Computed values

PET-OMat-S (machine-learned potential) run on Al₂NP [P3m1] finished: modulus of rigidity (Hill average) = 58.80 GPa, Hill Young's modulus EH = 150.4 GPa, elastic constant C11 = 182.3 GPa, elastic constant C12 = 61.67 GPa, elastic constant C13 = 76.59 GPa, elastic constant C33 = 239.6 GPa
PET-OMat-S (machine-learned potential) run on CoPt₂Ni₂ [Imm2] finished: modulus of rigidity (Hill average) = 83.06 GPa, Hill Young's modulus EH = 219.2 GPa, Poisson's ratio (Voigt–Reuss–Hill average) = 0.320, polycrystalline longitudinal sound velocity = 4.647 km/s, S-wave velocity of the polycrystalline material = 2.392 km/s, θD from elastic constants = 339.5 K
SevenNet-0 (machine-learned potential) run on HfTiC₂ [C2/m] finished: modulus of rigidity (Hill average) = 145.3 GPa, Hill Young's modulus EH = 365.7 GPa, Poisson's ratio (Voigt–Reuss–Hill average) = 0.258
PET-OMat-S (machine-learned potential) run on Na₂LiAgCl₄ [R-3m] finished: modulus of rigidity (Hill average) = 9.92 GPa, Hill Young's modulus EH = 26.62 GPa, elastic constant C11 = 41.03 GPa, elastic constant C12 = 21.70 GPa, elastic constant C13 = 20.50 GPa, elastic constant C33 = 46.30 GPa
SevenNet-0 (machine-learned potential) run on Bi₄O₄IBr₃ [Pm] finished: modulus of rigidity (Hill average) = 8.78 GPa, Hill Young's modulus EH = 22.89 GPa, maximum zone-centre phonon frequency ω_max of the modelled cell = 477.4 cm-1, Poisson's ratio (Voigt–Reuss–Hill average) = 0.303, polycrystalline longitudinal sound velocity = 2.066 km/s, S-wave velocity of the polycrystalline material = 1.098 km/s
PET-MAD-S 1.6 (machine-learned potential) run on IrAuIn₄ [R-3m] finished: modulus of rigidity (Hill average) = 21.43 GPa, Hill Young's modulus EH = 59.37 GPa, elastic constant C11 = 117.2 GPa, elastic constant C12 = 71.34 GPa, elastic constant C13 = 70.48 GPa, elastic constant C33 = 118.2 GPa
MACE-MPA-0 (machine-learned potential) run on NbWC [P3m1] finished: modulus of rigidity (Hill average) = 65.78 GPa, Hill Young's modulus EH = 181.1 GPa, elastic constant C11 = 385.8 GPa, elastic constant C12 = 173.5 GPa, elastic constant C13 = 169.6 GPa, elastic constant C33 = 402.6 GPa
MACE-MPA-0 (machine-learned potential) run on Ti₃Co₂NiSi₃ [Amm2] finished: modulus of rigidity (Hill average) = 82.32 GPa, Hill Young's modulus EH = 214.9 GPa, Poisson's ratio (Voigt–Reuss–Hill average) = 0.305, polycrystalline longitudinal sound velocity = 7.167 km/s, S-wave velocity of the polycrystalline material = 3.793 km/s, θD from elastic constants = 536.2 K
LDA run on Pb₆SSe₅ [C2/m] finished: modulus of rigidity (Hill average) = 34.51 GPa, Hill Young's modulus EH = 86.85 GPa, Poisson's ratio (Voigt–Reuss–Hill average) = 0.258
PBE+D4 run on CdI2-type magnesium chloride finished: modulus of rigidity (Hill average) = 14.67 GPa, Hill Young's modulus EH = 36.73 GPa, Poisson's ratio (Voigt–Reuss–Hill average) = 0.252
MACE-MPA-0+D3(BJ) (machine-learned potential) run on Cu₂InAlO₄ [Pnnm] finished: modulus of rigidity (Hill average) = 51.95 GPa, Hill Young's modulus EH = 139.7 GPa, Poisson's ratio (Voigt–Reuss–Hill average) = 0.344, polycrystalline longitudinal sound velocity = 6.155 km/s, S-wave velocity of the polycrystalline material = 3.001 km/s, θD from elastic constants = 438.7 K
PET-OMat-S (machine-learned potential) run on Hf₃W₃C₅ [Cm] finished: modulus of rigidity (Hill average) = 159.9 GPa, Hill Young's modulus EH = 389.5 GPa, Poisson's ratio (Voigt–Reuss–Hill average) = 0.218